the complex of one Sn impurity and an adjacent vacancy (CN = 4 vacant site) in polar-phase HfO2 with Δμ(O) = −3.9 eV was studied in VASP (HSE06 single points, Freysoldt), where its trap depth Et for the first electron equals 2.94 eV, its optical trap depth of the first electron equals 4.56 eV and its effective electron correlation energy U equals -0.443 eV.